Calculated properties

[r²SCAN] Rh2FeGa intermetallic (space group P21, no. 4): density = 9.95 g/cm³, energy above competing phases = 185 meV/atom, cohesive energy = 4.96 eV/atom, states at Fermi level = 0.49 per eV per atom
[r²SCAN] La5NSe4 (space group I4/m, no. 87), (001)-oriented surface (remark: on (001), N next to La, H to N): energy of NH3's fragments side by side in r2SCAN = -1.34 eV
[r²SCAN] silver aluminium oxide (AgAlO2) (space group P63/mmc, no. 194): hole mass in the heaviest direction = 2.61 mₑ, holes' distance to the next band at their edge = 0.31 eV, holes' least distance to the next band, among the states near their edge = 0.00 eV, distance from the holes' edge to the other spin's = 0.00 eV
[r²SCAN] NaBiTi2O6 (space group Pmc21): density = 6.07 g/cm³, energy above competing phases = 0 meV/atom, cohesive energy = 5.63 eV/atom [observed: Na0.5Bi0.5TiO3 (alloy, rhombohedral perovskite, R3c): density = 6.01 g/cm³ (ceramic, X-ray density, powder XRD Rietveld)]